Task: estimate the transition-state theory on RPBE with PBEsol's prefactor result for an isolated Rh atom adsorbed at the B-type ledge of Pd(111) (triangular microfacet geometry) (remark: the same calculation in r2SCAN+rVV10 missed its lab check on barriers; the adatom is metastable, as it's lower once it enters or rearranges the surface; the slab's magnetism may be an artefact).
Answer: rate per path of hopping along the step's foot (25 °C) 480000 s⁻¹, rate per path of hopping along the step's foot (100 °C) 1e+07 s⁻¹, rate per path of hopping along the step's foot (250 °C) 3.5e+08 s⁻¹ and rate per path of hopping along the step's foot (400 °C) 2.4e+09 s⁻¹